{"compound": "orthorhombic Mg3FeGe2O8", "space_group": "Pmc21", "method": "r²SCAN+U", "bulk modulus [GPa]": 126}
{"compound": "tetragonal Li5Ba3Cd2", "space_group": "P4/mbm", "method": "r2SCAN", "energy of formation [eV/atom]": -0.13}
{"compound": "rhombohedral ScSb3Te6", "space_group": "R-3m", "system": "temperature: 900, carriers: electrons, doping: 19", "method": "phonons at Γ and the response to a field (r²SCAN+rVV10)", "static permittivity, as AMSET was given it": 55.0, "polar phonon's effective energy [meV]": 16}
{"compound": "monoclinic Sn6Se5(131) surface", "space_group": "C2/m", "method": "r²SCAN+rVV10", "surface energy [J/m2]": 0.35}
{"compound": "orthorhombic CuHg2AlTe4", "space_group": "Pmn21", "method": "Boltzmann equation in r²SCAN+rVV10", "share of the lattice thermal conductivity that is tunnelling between modes at 300 K by the Boltzmann equation in r2SCAN [%]": 8.23, "ratio of the best direction's lattice thermal conductivity to the worst's at 300 K by the Boltzmann equation in r2SCAN": 1.68, "lattice thermal conductivity in its worst direction at 300 K by the Boltzmann equation in r2SCAN [W/(m K)]": 0.79, "mean width of the phonons, as a share of their frequency, at 300 K by the Boltzmann equation in r2SCAN [%]": 4.25, "mean lattice thermal conductivity at 300 K by the Boltzmann equation in r2SCAN [W/(m K)]": 1.03, "mean lattice thermal conductivity in r2SCAN with dispersion forces at 300 K in grains of 50 nm [W/(m K)]": 0.600}
{"compound": "In2Si2O7", "space_group": "P21/c", "method": "G0W0@r²SCAN (with r²SCAN's spin-orbit coupling added)", "calculated least direct gap by G0W0 with spin-orbit coupling [eV]": 5.74, "calculated excess of the least direct gap over the band gap by G0W0 with spin-orbit coupling [eV]": 0.00}
{"compound": "rock-salt yttrium nitride", "method": "HSEsol", "net moment [μB/atom]": 0.00}
{"compound": "tetragonal Tb2PdSb4", "space_group": "P-4m2", "method": "r2SCAN", "remark": "4f moments left out", "net moment [μB/atom]": 0.00}
{"compound": "hexagonal Th2NiSi3", "space_group": "P-6m2", "method": "r2SCAN", "shear modulus [GPa]": 65, "Young's modulus [GPa]": 166}
{"compound": "rhombohedral Sr4PdO6", "space_group": "R-3c", "method": "r2SCAN", "bulk modulus [GPa]": 104}
{"compound": "orthorhombic Zr3RuO", "space_group": "Pnma", "method": "r2SCAN", "density [g/cm³]": 7.73, "energy above competing phases [meV/atom]": 50, "cohesive energy [eV/atom]": 6.67, "states at Fermi level [per eV per atom]": 0.51}
{"compound": "orthorhombic BaGa2B2O7", "space_group": "Cmcm", "method": "r2SCAN", "bulk modulus [GPa]": 89}